Relaxed structures from a DFT study of these cases:
- a Si dangling bond (backed by three C) with added OH near the interface of SiO2 on the polar faces of 4H-SiC (model 3)
- a Si dangling bond (backed by three C) near the interface of SiO2 on the polar faces of 4H-SiC (model 3)

They can include metastable forms and reference structures, such as a clean host or a free molecule. Learned potentials proposed many of the starting structures, and made any amorphous part.

A periodic cell (C91H8O63Si119), relaxed in r2SCAN:
281
Lattice="11.0972 0 0 -0.4268 11.089 0 -0.2774 0.1456 26.3739" pbc="T T T"
C 4.119 4.499 0.594
C 3.268 7.488 0.578
C 0.033 0.055 0.737
C 8.027 0.791 0.66
C 5.024 1.528 0.687
C 1.953 2.187 0.741
C 10.124 3.015 0.717
C 7.13 3.767 0.666
C 1.149 5.224 0.733
C 6.307 6.712 0.748
C 5.503 9.648 0.665
C 9.292 5.97 0.782
C 0.327 8.176 0.78
C 8.504 8.986 0.809
C 2.41 10.413 0.831
Si 3.71 2.755 1.223
Si 9.766 1.266 1.263
Si 6.732 2.03 1.298
Si 0.721 3.5 1.324
Si 8.844 4.245 1.31
Si 5.845 4.984 1.293
Si 2.86 5.742 1.254
Si 8.024 7.207 1.332
Si 5.006 7.944 1.289
Si 4.184 10.887 1.271
Si -0.11 6.459 1.357
Si 2.023 8.66 1.363
Si 10.224 9.449 1.395
Si 7.168 10.187 1.358
Si 1.619 0.547 1.609
C 9.724 1.278 3.19
C 6.722 2.023 3.188
C 3.717 2.763 3.154
C 0.742 3.5 3.218
C 8.849 4.238 3.205
C 5.854 4.982 3.184
C 2.879 5.732 3.167
C -0.102 6.461 3.241
C 8.011 7.218 3.219
C 5.004 7.943 3.187
C 7.16 10.165 3.231
C 4.164 10.89 3.188
C 2.034 8.667 3.251
C 10.171 9.427 3.273
C 1.609 0.545 3.4
Si 6.296 0.3 3.839
Si 8.434 2.511 3.827
Si 5.432 3.257 3.809
Si 2.453 4.003 3.818
Si 7.571 5.477 3.827
Si 4.578 6.217 3.821
Si 6.718 8.434 3.838
Si 3.339 1.049 3.875
Si 0.306 1.795 3.897
Si 10.56 4.738 3.851
Si 1.605 6.945 3.862
Si 9.721 7.697 3.869
Si 3.738 9.17 3.851
Si 0.762 9.887 3.936
Si 8.874 10.654 3.863
C 6.296 0.295 5.733
C 8.432 2.513 5.727
C 5.438 3.257 5.711
C 2.458 4.001 5.724
C 10.568 4.74 5.747
C 7.573 5.476 5.725
C 4.582 6.217 5.72
C 6.717 8.428 5.734
C 3.735 9.174 5.748
C 3.325 1.046 5.763
C 0.316 1.789 5.778
C 1.607 6.951 5.756
C 9.715 7.696 5.762
C 0.757 9.902 5.81
C 8.864 10.648 5.757
Si 6.719 2.023 6.344
Si 5.861 4.985 6.342
Si 1.607 0.554 6.399
Si 9.708 1.286 6.377
Si 3.737 2.775 6.362
Si 0.753 3.515 6.379
Si 8.859 4.244 6.351
Si 2.883 5.721 6.369
Si -0.1 6.465 6.383
Si 8.003 7.201 6.362
Si 5.01 7.937 6.365
Si 2.037 8.67 6.404
Si 10.139 9.416 6.406
Si 7.152 10.149 6.364
Si 4.167 10.895 6.377
C 6.716 2.019 8.227
C 3.729 2.773 8.246
C 8.867 4.249 8.234
C 5.858 4.986 8.23
C 8.009 7.203 8.247
C 1.601 0.554 8.293
C 9.712 1.281 8.254
C 0.757 3.514 8.27
C 2.878 5.724 8.262
C -0.095 6.475 8.275
C 5.005 7.933 8.255
C 2.031 8.675 8.295
C 10.141 9.42 8.298
C 7.152 10.141 8.253
C 4.158 10.892 8.26
Si 7.151 3.754 8.833
Si 10.985 0.058 8.927
Si 8.004 0.783 8.86
Si 4.999 1.537 8.869
Si 2.036 2.283 8.916
Si 10.142 3.004 8.873
Si 4.149 4.489 8.885
Si 1.175 5.24 8.912
Si 9.295 5.98 8.88
Si 6.303 6.712 8.866
Si 3.302 7.439 8.92
Si 0.325 8.195 8.944
Si 8.438 8.916 8.916
Si 5.44 9.657 8.881
Si 2.453 10.402 8.915
C 7.997 0.771 10.733
C 7.155 3.756 10.697
C 6.311 6.716 10.745
C 10.977 0.067 10.839
C 4.989 1.536 10.754
C 2.039 2.289 10.825
C 10.142 2.994 10.754
C 4.14 4.491 10.78
C 1.169 5.244 10.815
C 9.312 5.985 10.767
C 3.293 7.434 10.832
C 8.448 8.907 10.829
C 5.436 9.651 10.767
C 2.449 10.407 10.81
C 0.33 8.21 10.867
Si 6.716 2.024 11.284
Si 8.873 4.248 11.311
Si 5.869 4.987 11.309
Si 1.601 0.561 11.441
Si 9.661 1.294 11.428
Si 0.734 3.516 11.414
Si 8.018 7.162 11.435
Si 5.017 7.92 11.392
Si 7.148 10.14 11.385
Si 4.165 10.893 11.391
Si 3.755 2.781 11.467
Si 2.866 5.703 11.476
Si -0.094 6.48 11.471
Si 2.043 8.698 11.495
Si 10.142 9.44 11.512
C 6.71 2.004 13.095
C 8.899 4.26 13.133
C 5.853 4.994 13.127
C 1.601 0.592 13.324
C 0.704 3.521 13.293
C 5.022 7.887 13.268
C 7.133 10.116 13.261
C 4.186 10.889 13.275
C 9.607 1.304 13.358
C 3.787 2.787 13.449
C 2.86 5.681 13.435
C -0.073 6.494 13.403
C 8.028 7.122 13.364
C 2.075 8.726 13.432
C 10.146 9.462 13.475
Si 6.318 0.34 13.772
Si 0.236 1.799 13.849
Si 6.735 8.358 13.842
Si 3.355 1.03 13.919
Si 8.277 2.661 13.864
Si 5.642 3.308 13.893
Si 10.507 4.757 13.893
Si 7.534 5.274 13.886
Si 4.626 6.144 13.867
Si 2.383 3.919 14.045
Si 1.649 7 14.046
Si 9.713 7.691 14.019
Si 3.849 9.168 13.966
Si 8.773 10.664 13.993
Si 0.8 9.996 14.073
C 7.159 3.735 15.113
O 6.449 0.559 15.39
O 3.423 0.849 15.543
O 0.092 1.864 15.462
O 10.21 4.772 15.519
O 4.846 5.945 15.48
O 6.705 8.261 15.474
O 4.225 9.154 15.599
O 8.454 10.649 15.639
O 2.047 3.639 15.679
O 1.819 7.192 15.678
O 9.76 7.633 15.663
O 1.01 10.251 15.719
H 9.181 8.25 16.124
H 7.167 3.73 16.198
Si 1.01 2.652 16.531
Si 5.541 8.748 16.497
Si 7.106 11.103 16.455
Si 2.399 0.172 16.597
Si 10.509 4.883 17.101
Si 4.707 6.045 17.078
Si 1.868 6.749 17.232
O 1.707 1.45 17.344
O 6.299 9.95 17.285
O 7.921 1.197 17.464
O 0.005 3.431 17.529
O 0.592 5.867 17.494
O 3.179 5.861 17.512
O 5.206 7.535 17.51
O 5.524 4.864 17.797
O 2.731 10.531 17.809
O 9.321 5.479 18.034
O 1.835 7.85 18.418
Si 7.612 1.664 18.959
O 7.047 3.175 19.005
Si 5.734 4.098 19.203
Si 9.633 6.261 19.446
O 10.511 7.645 19.419
Si 2.589 10.527 19.422
O 4.476 3.167 19.62
O 6.54 0.675 19.685
Si 0.914 8.216 19.713
O 9.006 1.605 19.781
O 1.162 9.828 19.831
O 3.841 9.611 19.915
O 8.184 6.674 20.015
O 3.074 0.933 20.061
O 5.989 5.21 20.347
O 10.433 5.172 20.36
O 5.886 7.865 20.509
Si 3.855 2.177 20.756
Si 6.779 6.548 20.791
Si 4.783 8.928 21.039
O 1.36 7.621 21.165
Si 6.287 0.596 21.298
Si 9.059 1.69 21.389
O 5.036 1.542 21.669
O 2.93 3.048 21.748
O 9.413 3.189 21.831
Si 10.363 4.491 21.822
O 5.588 10.154 21.752
O 10.134 0.659 22.001
O 7.611 1.229 21.982
O 3.818 8.123 22.045
O 2.793 5.695 22.089
Si 2.469 7.273 22.293
O 0.699 4.128 22.446
O 7.112 6.383 22.371
Si 2.301 4.248 22.621
O 9.655 5.567 22.778
O 8.735 9.638 23.249
Si 8.264 5.997 23.429
Si 9.5 11.056 23.44
O 2.012 7.598 23.853
O -0.128 11.014 24.109
O 2.712 4.184 24.203
O 8.667 7.28 24.307
Si 8.055 8.742 24.415
O 9.03 0.835 24.458
O 7.783 4.905 24.491
O 6.448 8.616 24.514
O 5.285 4.146 24.597
O 7.135 2.43 24.655
O 4.074 6.41 24.749
O 3.956 9.115 24.676
O 5.96 11.103 24.655
Si 3.164 7.736 25.043
Si 3.919 4.827 25.1
Si 7.591 0.993 25.181
Si 6.761 3.88 25.188
Si 5.382 9.675 25.183
Si 0.82 0.392 25.556
O 1.359 1.967 25.693
O 8.537 9.442 25.783
O 1.743 10.548 25.779
H 4.754 1.656 25.962
H 9.88 3.184 25.992
H 0.817 5.363 26.007
H 6.048 6.856 26.027
H 9.051 6.13 26.067
H 0.049 8.333 26.056

A periodic cell (C91H8O63Si119), relaxed in HSE06:
281
Lattice="11.0972 0 0 -0.4268 11.089 0 -0.2774 0.1456 26.3739" pbc="T T T"
C 4.113 4.495 0.612
C 3.269 7.484 0.593
C 8.028 0.789 0.68
C 5.023 1.526 0.709
C 10.124 3.014 0.739
C 7.128 3.765 0.685
C 5.503 9.646 0.687
C 0.033 0.055 0.757
C 1.951 2.183 0.755
C 1.147 5.221 0.753
C 9.29 5.969 0.799
C 6.306 6.71 0.769
C 0.328 8.173 0.8
C 8.507 8.98 0.821
C 2.406 10.413 0.839
Si 3.707 2.751 1.245
Si 9.767 1.265 1.284
Si 6.731 2.028 1.317
Si 0.721 3.498 1.347
Si 8.842 4.244 1.329
Si 5.84 4.982 1.31
Si 2.859 5.741 1.272
Si 5.005 7.941 1.308
Si 4.181 10.885 1.29
Si -0.111 6.457 1.376
Si 8.023 7.206 1.355
Si 2.024 8.659 1.379
Si 10.224 9.447 1.415
Si 7.171 10.183 1.374
Si 1.62 0.545 1.629
C 9.725 1.276 3.206
C 6.722 2.022 3.204
C 3.717 2.761 3.17
C 0.742 3.499 3.236
C 8.849 4.237 3.221
C 5.853 4.98 3.198
C 2.879 5.731 3.182
C 8.011 7.216 3.237
C 5.003 7.941 3.203
C 7.161 10.162 3.244
C 4.163 10.888 3.202
C -0.103 6.46 3.257
C 2.035 8.666 3.264
C 10.172 9.426 3.289
C 1.61 0.543 3.418
Si 6.296 0.298 3.849
Si 8.434 2.509 3.84
Si 5.431 3.256 3.822
Si 2.454 4.002 3.831
Si 7.57 5.475 3.84
Si 4.578 6.216 3.834
Si 3.34 1.048 3.889
Si 0.306 1.793 3.911
Si 10.56 4.736 3.864
Si 1.606 6.944 3.873
Si 9.721 7.696 3.883
Si 6.717 8.432 3.851
Si 3.738 9.169 3.864
Si 0.764 9.885 3.949
Si 8.875 10.652 3.876
C 6.297 0.294 5.741
C 8.433 2.512 5.736
C 5.438 3.256 5.719
C 2.459 4.001 5.733
C 7.574 5.475 5.734
C 4.582 6.216 5.729
C 6.717 8.428 5.743
C 3.326 1.045 5.773
C 0.317 1.788 5.788
C 10.569 4.74 5.756
C 1.608 6.951 5.764
C 9.716 7.695 5.771
C 3.736 9.173 5.757
C 0.758 9.9 5.82
C 8.865 10.647 5.766
Si 6.72 2.022 6.348
Si 5.862 4.984 6.348
Si 1.608 0.553 6.405
Si 9.71 1.284 6.383
Si 3.738 2.774 6.368
Si 0.755 3.515 6.386
Si 8.86 4.243 6.356
Si 2.884 5.721 6.375
Si -0.098 6.465 6.388
Si 8.004 7.2 6.366
Si 5.01 7.936 6.37
Si 2.038 8.669 6.411
Si 10.14 9.415 6.413
Si 7.153 10.148 6.369
Si 4.168 10.894 6.383
C 6.718 2.018 8.229
C 3.731 2.773 8.248
C 8.869 4.248 8.236
C 5.859 4.985 8.232
C 8.011 7.203 8.248
C 1.603 0.554 8.296
C 9.714 1.28 8.256
C 0.759 3.514 8.273
C 2.88 5.724 8.265
C -0.092 6.476 8.277
C 5.007 7.933 8.257
C 2.033 8.674 8.298
C 10.143 9.419 8.301
C 7.154 10.14 8.255
C 4.16 10.891 8.263
Si 7.153 3.753 8.83
Si 10.987 0.058 8.928
Si 8.006 0.782 8.857
Si 5 1.536 8.868
Si 2.038 2.283 8.917
Si 10.144 3.003 8.871
Si 4.15 4.489 8.885
Si 1.177 5.24 8.912
Si 9.297 5.98 8.878
Si 6.306 6.712 8.863
Si 3.304 7.438 8.921
Si 0.327 8.195 8.945
Si 8.441 8.915 8.916
Si 5.442 9.657 8.881
Si 2.455 10.402 8.915
C 8 0.77 10.727
C 4.99 1.536 10.749
C 10.145 2.993 10.748
C 7.158 3.756 10.691
C 6.315 6.717 10.738
C 10.979 0.068 10.836
C 2.043 2.29 10.822
C 4.141 4.49 10.775
C 1.171 5.245 10.811
C 9.316 5.986 10.761
C 3.295 7.434 10.829
C 8.452 8.906 10.825
C 5.439 9.65 10.763
C 2.451 10.407 10.808
C 0.333 8.211 10.863
Si 6.718 2.023 11.271
Si 8.877 4.249 11.3
Si 5.871 4.987 11.296
Si 1.603 0.562 11.434
Si 9.662 1.295 11.422
Si 0.736 3.517 11.406
Si 8.021 7.161 11.427
Si 5.02 7.919 11.383
Si 7.151 10.14 11.376
Si 4.168 10.893 11.384
Si 3.758 2.781 11.463
Si 2.868 5.703 11.472
Si -0.091 6.481 11.465
Si 2.046 8.698 11.49
Si 10.145 9.44 11.506
C 6.713 2.003 13.079
C 8.906 4.261 13.119
C 5.855 4.995 13.109
C 7.137 10.115 13.249
C 1.604 0.595 13.315
C 9.606 1.308 13.349
C 0.707 3.523 13.282
C 5.026 7.885 13.256
C 4.19 10.889 13.267
C 3.794 2.788 13.44
C 2.861 5.681 13.426
C -0.069 6.496 13.394
C 8.031 7.116 13.35
C 2.08 8.728 13.424
C 10.15 9.464 13.462
Si 6.324 0.34 13.759
Si 0.238 1.802 13.835
Si 8.278 2.664 13.844
Si 6.739 8.356 13.823
Si 3.359 1.03 13.909
Si 5.648 3.308 13.873
Si 10.51 4.76 13.885
Si 7.537 5.271 13.865
Si 4.629 6.141 13.853
Si 2.386 3.918 14.03
Si 1.652 7.003 14.038
Si 9.714 7.693 14.004
Si 3.855 9.167 13.953
Si 8.775 10.665 13.979
Si 0.804 9.999 14.061
C 7.16 3.737 15.086
O 6.464 0.563 15.374
O 0.092 1.87 15.446
O 3.424 0.846 15.531
O 10.215 4.781 15.51
O 4.852 5.936 15.463
O 6.717 8.258 15.452
O 9.753 7.644 15.644
O 4.239 9.148 15.581
O 8.459 10.648 15.622
O 2.05 3.637 15.66
O 1.818 7.197 15.668
O 1.012 10.258 15.703
H 9.169 8.258 16.096
H 7.164 3.731 16.17
Si 7.114 11.098 16.438
Si 1.011 2.657 16.51
Si 5.555 8.741 16.474
Si 2.396 0.178 16.584
Si 10.519 4.89 17.091
Si 4.715 6.041 17.06
Si 1.873 6.758 17.222
O 1.706 1.457 17.323
O 6.309 9.943 17.259
O 7.927 1.184 17.454
O 0.012 3.437 17.509
O 0.604 5.868 17.483
O 3.188 5.878 17.495
O 5.227 7.526 17.484
O 5.516 4.854 17.782
O 2.718 10.541 17.804
O 9.34 5.484 18.034
O 1.834 7.849 18.416
Si 7.616 1.654 18.947
O 7.046 3.163 18.983
Si 5.74 4.093 19.187
Si 9.637 6.272 19.444
O 10.522 7.647 19.425
Si 2.587 10.535 19.417
O 4.483 3.171 19.62
O 6.543 0.673 19.673
Si 0.923 8.218 19.715
O 9.007 1.587 19.772
O 1.167 9.829 19.83
O 3.839 9.62 19.91
O 8.185 6.699 19.99
O 3.072 0.941 20.055
O 6.012 5.209 20.319
O 10.413 5.188 20.378
O 5.878 7.859 20.505
Si 3.857 2.181 20.75
Si 6.786 6.551 20.771
Si 4.783 8.932 21.028
O 1.371 7.629 21.167
Si 6.289 0.596 21.282
Si 9.064 1.672 21.378
O 5.037 1.536 21.655
O 2.942 3.057 21.746
O 5.595 10.155 21.732
O 9.441 3.165 21.809
Si 10.364 4.481 21.825
O 10.123 0.638 22.009
O 7.61 1.233 21.965
O 3.82 8.135 22.04
O 2.798 5.703 22.095
O 7.129 6.373 22.347
Si 2.478 7.28 22.296
O 0.709 4.134 22.431
Si 2.308 4.254 22.618
O 9.644 5.515 22.813
O 8.761 9.626 23.278
Si 8.252 5.984 23.43
Si 9.502 11.055 23.457
O 2.032 7.599 23.859
O -0.127 11.043 24.128
O 2.709 4.188 24.202
O 8.664 7.269 24.297
Si 8.069 8.733 24.434
O 9.018 0.818 24.472
O 7.734 4.924 24.503
O 6.463 8.63 24.538
O 5.266 4.109 24.627
O 7.151 2.433 24.676
O 3.971 9.103 24.697
O 5.952 11.108 24.685
O 4.077 6.396 24.771
Si 3.91 4.814 25.116
Si 3.175 7.726 25.056
Si 7.588 0.992 25.202
Si 6.748 3.875 25.207
Si 5.389 9.675 25.207
Si 0.82 0.4 25.579
O 1.361 1.97 25.73
O 8.552 9.408 25.811
O 1.741 10.559 25.806
H 4.752 1.655 25.985
H 9.881 3.182 26.016
H 0.815 5.359 26.03
H 6.048 6.857 26.049
H 9.043 6.133 26.084
H 0.049 8.331 26.077
